YAsS4 (space group P-1, No. 2); r2SCAN+rVV10; V_zz at the Y nucleus -2.77 ×10²¹ V/m²; asymmetry parameter η of the Y EFG tensor 0.95; V_zz at the As nucleus -4.62 ×10²¹ V/m²; asymmetry parameter η of the As EFG tensor 0.17; magnitude of e²qQ/h at the As site 34.8 MHz; highest pure quadrupole resonance frequency of arsenic 17.5 MHz